First-principles data

crystal  system  functional  remark  thermochemical threshold energy at 0 K [eV]
the gas-phase dissociative ionization e⁻ + PdCp(NH2) → PdCp + NH2⁺ + 2 e⁻  -  r2SCAN-D4//ωB97X-D3(BJ)  not checked against measurements; a structure keeps a stray imaginary mode  13.56
gas-phase dissociative ionization e⁻ + EtPO3H2 → CH3CH2PO2OH⁺ (rearranged) + H + 2 e⁻  parent molecule: ethylphosphonic acid  r2SCAN-D4//ωB97X-D3(BJ)  not checked against measurements  12.10
gas-phase ion-pair formation e⁻ + AlH2(SMe) → AlH(SMe)⁺ + H⁻ + e⁻  -  r2SCAN-D4//ωB97X-D3(BJ)  not checked against measurements  9.76
gas-phase dissociative ionization e⁻ + dmp → (CH3)2NCH2CH2CH⁺ (rearranged) + H + 2 e⁻  parent molecule: 3-dimethylaminopropyl radical  r2SCAN-D4//ωB97X-D3(BJ)  not checked against measurements  8.98